Calculated properties

- In₂AuSc₃ (#123): HSE06 calculated band gap 0.00 eV
- In₂Mg₂Ca₃, slab model of the (001) surface, slab thickness of about 10 Å, surface indexed in the ordered cell: vdW-DF2 electronic density of states near the Fermi level (within about 0.2 eV) 0.707 states/eV per atom
- AgPd₂Ca₂ (#71): r2SCAN a-axis lattice constant 4.475 Å, b-axis length 5.786 Å, lattice parameter c 8.421 Å, calculated density 6.106 g/cm³, mean nearest-neighbour distance 2.794 Å, closest atom–atom distance 2.671 Å
- TiZr₂S₃Se₃ (#8), two-dimensional (2D) nanosheet, 1-layer-thick film: LDA electron affinity (EA) 5.63 eV
- HfS (I41md), (100) surface, 11.8 Å film: HSEsol (remark: doubtful: it includes the strain energy of another functional's geometry) γ_surf 2.00 J/m²
- AlIn₃N₃As (#156), point defect Sn_As, 1 out of 4: optB86b-vdW electronic density of states near the Fermi level (within about 0.4 eV) 0.116 states/eV per atom
- Zn₃ZrSc, slab model of the (010) surface, slab thickness of about 13 Å, surface indexed in the ordered cell: vdW-DF-cx electronic density of states near the Fermi level (within about 0.2 eV) 0.882 states/eV per atom
- Ga₄B₂N₄AsP (#8): PBEsol (remark: doubtful) directional harmonic mean hole mass ⟨1/mh*⟩⁻¹ 0.297 m₀